Simulation summary

formula  space group  case  theory  result
Co4Rh  I4/mmm, No. 139  -  PBEsol  lattice constant a 2.540 Å; lattice constant c 17.31 Å; density 10.07 g/cm³; mean distance to the nearest neighbour 2.453 Å; shortest distance between two atoms 2.431 Å
Ni2PdGe2(010) surface  Pm, No. 6  9.2 Å film  PBEsol  work function 4.8 eV
Pb2SrF6(110) surface  Immm, No. 71  10.1 Å film  r2SCAN  electron affinity 1.9 eV
LaAuAl6  P4/mmm  -  r2SCAN  volume 20 Å³ per atom